First-principles data

PBEsol run on LaSc3 (Cmmm) finished: resistivity at 300 K = 75.0 μΩ cm
r2SCAN run on NbZnCu4 (F-43m) finished: density of states within about 0.2 eV of the Fermi level = 0.773 states/eV per atom, Drude plasma energy (mean over directions) = 3.397 eV, resistivity times mean free path, ρλ (mean over directions) = 13.59 10⁻¹⁶ Ω m²
PBEsol run on Cr3WSi8 (C222) finished: bulk modulus = 215 GPa
PET-OMAD-S (machine-learned potential) run on rock-salt GaN (Fm-3m), +1% uniaxial strain along [001] finished: energy relative to the unstrained cell = 0.706 meV/atom, uniaxial stress, positive in tension = 2.337 GPa